formula & symmetry & theory & Drude plasma frequency [eV] & root mean square (RMS) electron velocity on the Fermi surface [×10⁵ m/s] & bulk resistivity × electron mean free path [×10⁻¹⁶ Ω m²] & minimum plasma frequency [eV] & ω$_{p}$,max [eV] & ρ$_{0λ}$ along the best axis [×10⁻¹⁶ Ω m²] \\
\hline
orthorhombic Sc$_{3}$GaO & Cmcm, no. 63 & r2SCAN & 3.24 & 3.26 & 17.0 & 1.82 & 4.88 & 8.51 \\
tetragonal Sr$_{2}$Ag$_{3}$ZnSn$_{4}$ & P$\bar{4}$m2, no. 115 & r2SCAN & 4.70 & 8.07 & 18.6 & 3.41 & 5.23 & 15.1 \\